compound	space group	functional	near-Fermi-level density of states (DOS, window half-width ≈ 0.2 eV) [states/eV per atom]	spin polarisation in the vicinity of the Fermi level [%]	highest spin magnetic moment among all atomic sites [μ_B]
orthorhombic Mn₃Al₂Sn	Cmmm, #65	LDA (VWN)	0.620	-44.82	2.244